Calculated properties

Crystal, Symmetry, System, Theory, Remark, Result
polar orthorhombic (Pca21) HfO2 with Sc on 6.25% of the cation sites and compensating vacancies on 1.56% of the O sites, -, "(001) film at 0% biaxial strain, one quasi-random Hf30Sc2O63 cell, lowest unconstrained path found for polarization reversal in 32 formula units", HSE06 on r2SCAN+rVV10 geometries, not checked against measurements; the path passes a structure below both polar states, switching barrier 34.4 meV per formula unit
"initially bare hexagonal La2O3(0001), after replacing 3.3 O per nm² by 2 Cl each", -, "removal of one surface atom as LaCl3(g), 1.20 nm² cell", RPBE//r2SCAN+rVV10, "not checked against measurements; a rebuilt layer, which a real surface needn't reach; an upper bound", "removal energy (at the easiest site found, with any ligands taken from the surface) 4.01 eV"
adsorbate-free AlN(10-10), -, "ordered monolayer of the carboxylic acid C7HF5O2 (R-COOH → RCOO* + H*, R = pentafluorophenyl, H* on a surface anion), 2.59 molecules per nm², 2 per cell", r2SCAN+rVV10 on rev-vdW-DF2 geometries, not checked against measurements, "reaction energy per molecule (from the uncoated surface and the gas, negative if favourable) -5.22 eV"
amorphous In-Ga oxide (In:Ga = 1:5), -, "O atom (neighbours Ga at 1.87 Å (which has 4 O), Ga at 1.93 Å (4 O), Ga at 1.95 Å (5 O); 2.26 Å from the defect) at an O vacancy (charge 0; the missing O was bonded to 1 In and 2 Ga; nearest metals Ga at 1.6 Å, Ga at 2.1 Å, In at 2.2 Å, Ga at 3.0 Å and Ga at 3.3 Å), 1 eV broadening, energy scale calibrated to ZnO's measured peak", r2SCAN with half a core hole, such values missed their lab check; a learned potential made the glass, onset of the O K-edge absorption (where the cross-section reaches 0.25 Mb) 532.41 eV; centroid of the O K-edge absorption (over 528 to 548 eV) 539.28 eV; peak energy of the O K-edge absorption (1st of 3 peaks) 535.0 eV; peak energy of the O K-edge absorption (2nd of 3 peaks) 537.1 eV; peak energy of the O K-edge absorption (3rd of 3 peaks) 540.1 eV
isolated AlN(0001) slab of 7 cation planes built from the P6_3mc wurtzite phase, -, "2×2 cell, with 3 × (OH⁻ added on the positive face and H⁺ added on the negative face), doped with 1 Ga for Al per 33 Å² cell, dopants in the outermost cation layer at the polarization's positive face", r2SCAN+rVV10, not checked against measurements, mean effective coordination number of Ga 3.9; mean bond length of Ga 1.942 Å; mean Bader charge of Ga 1.62 e; mean change in the bond vectors far from the dopants 0.00 Å
beta-Ga2O3, C2/m, "Li on Ga's site, charge +1, spin 3/2, on the Ga site with 4 O at a mean 1.84 Å, about Cs symmetry, nucleus: Ga with 6 O at 1.93 to 2.06 Å, 4.39 Å from the atom with the most spin, mean of 2 alike", PBEsol on HSE06 geometries, "the ground state is unsure; the sign means little, as η is near 1", quadrupole coupling eQVzz/h of ⁶⁹Ga 10.5 MHz
S at the (11-22)[1-100] symmetric tilt grain boundary in hcp Ru, -, one solute atom per 0.95 nm², r²SCAN, not checked against measurements; the host has moments that may be an artifact, free-surface segregation energy from a substitutional site in bulk Ru (negative if bound) (solute at its most stable site on either fracture surface) -4.95 eV
6-atom Re cluster on the clean TiSi2 (C54) (001) surface, -, unreacted with the surface, r2SCAN+rVV10, "this method missed its lab check; rests on an intact structure that is metastable against reacting with the surface; the thin slab distorts; the surface is metastable, as it has a lower form", energy of the heaped or upright form less the flat-lying form 0.12 eV
gas-phase metathesis reaction Co(C5H7O2)2 + SiH2I2 ⟶ Co(C5H7O2)I + SiH2IOC(CH3)(CHC(CH3)(O)), -, acac: acetylacetonate, PBE0-D3(BJ)//ωB97X-D3(BJ), not checked against measurements, "transition-state enthalpy at 298 K (relative to the separated reactants, quartet path, step 1 of 2) 2.7 kJ/mol"
H abstraction from NH3* forming NH2* and H* on Mo(110) functionalized with 2.3 acac per nm², -, "1.75 nm² cell, acac: acetylacetonate", optB88-vdW//rev-vdW-DF2, the same calculation in rev-vdW-DF2 missed its lab check on clean surfaces' barriers; the layer has a lower arrangement that the search missed; the clean surface's cell may differ in width, "energy of the transition state less that on the clean surface, both relative to the gas 0.24 eV"
"zinc-blende ZnS(110) with one H2S per top Zn, two thirds intact and one third split into SH and H", -, "etch step *Zn + *SH + HCl(g) → *Zn-Cl + H2S(g) (HCl turning SH into H2S), 1.22 nm² cell", RPBE//r2SCAN+rVV10, not checked against measurements; the reference surface relaxed to a lower form, activation barrier (from the adsorbed state) 0.59 eV; transition-state energy (relative to the separated reactants) 0.59 eV; reverse barrier (from the adsorbed products) 0.06 eV
gaseous GeCl3(NH2), -, name: aminotrichlorogermane, binary-encounter-Bethe (BEB) theory on G0W0 levels//ωB97X-D3(BJ), not checked against measurements, "electron-impact ionization rate coefficient (Maxwellian electrons, kT = 2 eV) 2.5e-16 m³/s; electron-impact ionization rate coefficient (Maxwellian electrons, kT = 3 eV) 2.5e-15 m³/s; electron-impact ionization rate coefficient (Maxwellian electrons, kT = 5 eV) 1.9e-14 m³/s; electron-impact ionization rate coefficient (Maxwellian electrons, kT = 10 eV) 1.1e-13 m³/s"
an intermediate of the gas-phase insertion TiF4 + GeH2 → Ti(GeH2F)F3, -, "singlet, with both the old and the new bonds, off the path", ωB97X-D3(BJ), -, entropy at 298 K and 1 bar relative to the separated reactants -146.5 J/(mol K); Ti-H distance (additional bond between the two reactants) 2.08 Å; total Hirshfeld charge on the first reactant's atoms -0.18 e
monoclinic HfO2, -, "complex of a silicon substitutional on hafnium and a tungsten substitutional on hafnium (SiHf–WHf), charge -1, spin 1/2, about C1 symmetry, nucleus: O with 1 W at 2.06 Å and 2 Hf at 2.09 to 2.14 Å, 2.06 Å from the atom with the most spin", r2SCAN on HSE06 geometries, may be spin-contaminated; in a test radical the isotropic part was over 25% off the all-electron value, isotropic ¹⁷O hyperfine coupling a 47.4 MHz; axial ¹⁷O hyperfine coupling b (A∥ = a + 2b) 5.90 MHz
otherwise clean Si0.75Ge0.25(001)-2×1, -, "band of the Si-H stretch of SiH bonded to three Si (one mode per cell) at the reacting site before the step H* + H* → H2(g) (at the two atoms of one dimer (Si-H and Si-H)), 2.4 nm² cell", PBEsol, "not checked against measurements; rough, from few k-points", "infrared intensity (per cell, summed over both in-plane directions) 15 km/mol"
monoclinic ZrO2, -, "complex of a magnesium substitutional on zirconium and a titanium substitutional on zirconium (MgZr–TiZr), charge -1, spin 1/2, about C1 symmetry, nucleus: O with 3 Zr at 2.06 to 2.22 Å, 2.62 Å from the atom with the most spin", DD-PBE0 on HSE06 geometries, "this charge is never the stable one; the sign means little, as η is near 1", quadrupole coupling eQVzz/h of ¹⁷O -1.53 MHz